Simulation summary

- the gas-phase reaction AlCl2(NH2) → AlCl2 + NH2: PBE0-D3(BJ) Al-N internuclear distance to the outgoing ligand in the undissociated reactant 1.746 Å, total WMBO to the leaving ligand 0.94, relaxed force constant of the cleaved bond, before cleavage 431 N/m, Bader fragment charge of the leaving ligand before dissociation -0.78 e, electronic dissociation energy to frozen fragments 447 kJ/mol
- the gas-phase reaction AlMe2(NC4H8) → AlMe2 + NC4H8, NC4H8: pyrrolidino: PBE0-D3(BJ) Al-N internuclear distance to the outgoing ligand in the undissociated reactant 1.777 Å, total WMBO to the leaving ligand 0.93, relaxed force constant of the cleaved bond, before cleavage 374 N/m, Bader fragment charge of the leaving ligand before dissociation -0.80 e, electronic dissociation energy to frozen fragments 400 kJ/mol
- gas-phase reaction AlH3(NH3) → AlH3 + NH3: PBE0-D3(BJ) Al-N internuclear distance to the outgoing ligand in the undissociated reactant 2.060 Å, total WMBO to the leaving ligand 0.43, relaxed force constant of the cleaved bond, before cleavage 110 N/m, Bader fragment charge of the leaving ligand before dissociation 0.02 e, electronic dissociation energy to frozen fragments 144 kJ/mol
- gas-phase reaction AlCl3(NH3) → AlCl3 + NH3: PBE0-D3(BJ) Al-N internuclear distance to the outgoing ligand in the undissociated reactant 1.994 Å, total WMBO to the leaving ligand 0.41, relaxed force constant of the cleaved bond, before cleavage 146 N/m, Bader fragment charge of the leaving ligand before dissociation 0.04 e, electronic dissociation energy to frozen fragments 196 kJ/mol
- the gas-phase reaction AlCl3(NHMe2) → AlCl3 + HNMe2: PBE0-D3(BJ) Al-N internuclear distance to the outgoing ligand in the undissociated reactant 1.992 Å, total WMBO to the leaving ligand 0.42, relaxed force constant of the cleaved bond, before cleavage 153 N/m, Bader fragment charge of the leaving ligand before dissociation 0.03 e, electronic dissociation energy to frozen fragments 232 kJ/mol
- the gas-phase reaction Al(NMe2)(OiPr)2 → Al(OiPr)2 + NMe2: PBE0-D3(BJ) Al-N internuclear distance to the outgoing ligand in the undissociated reactant 1.765 Å, total WMBO to the leaving ligand 0.86, relaxed force constant of the cleaved bond, before cleavage 397 N/m, Bader fragment charge of the leaving ligand before dissociation -0.80 e, electronic dissociation energy to frozen fragments 380 kJ/mol
- the gas-phase reaction Al(NHMe)3 → Al(NHMe)2 + NHMe: PBE0-D3(BJ) Al-N internuclear distance to the outgoing ligand in the undissociated reactant 1.773 Å, total WMBO to the leaving ligand 0.87, relaxed force constant of the cleaved bond, before cleavage 381 N/m, Bader fragment charge of the leaving ligand before dissociation -0.82 e, electronic dissociation energy to frozen fragments 406 kJ/mol
- gas-phase reaction Al(hmds)3 → Al(hmds)2 + hmds, hmds: bis(trimethylsilyl)amido: PBE0-D3(BJ) Al-N internuclear distance to the outgoing ligand in the undissociated reactant 1.808 Å, total WMBO to the leaving ligand 0.80, relaxed force constant of the cleaved bond, before cleavage 309 N/m, Bader fragment charge of the leaving ligand before dissociation -0.82 e, electronic dissociation energy to frozen fragments 503 kJ/mol
- the gas-phase reaction AlMeCl2(NHMe2) → AlMeCl2 + HNMe2: PBE0-D3(BJ) Al-N internuclear distance to the outgoing ligand in the undissociated reactant 2.019 Å, total WMBO to the leaving ligand 0.41, relaxed force constant of the cleaved bond, before cleavage 134 N/m, Bader fragment charge of the leaving ligand before dissociation 0.03 e, electronic dissociation energy to frozen fragments 200 kJ/mol
- gas-phase reaction AlBr3(NCMe) → AlBr3 + MeCN, NCMe: acetonitrile: PBE0-D3(BJ) Al-N internuclear distance to the outgoing ligand in the undissociated reactant 1.967 Å, total WMBO to the leaving ligand 0.43, relaxed force constant of the cleaved bond, before cleavage 133 N/m, Bader fragment charge of the leaving ligand before dissociation 0.00 e, electronic dissociation energy to frozen fragments 150 kJ/mol
- gas-phase reaction Al(NH2)(NMe2)2 → Al(NH2)(NMe2) + NMe2: PBE0-D3(BJ) Al-N internuclear distance to the outgoing ligand in the undissociated reactant 1.776 Å, total WMBO to the leaving ligand 0.84, relaxed force constant of the cleaved bond, before cleavage 377 N/m, Bader fragment charge of the leaving ligand before dissociation -0.81 e, electronic dissociation energy to frozen fragments 377 kJ/mol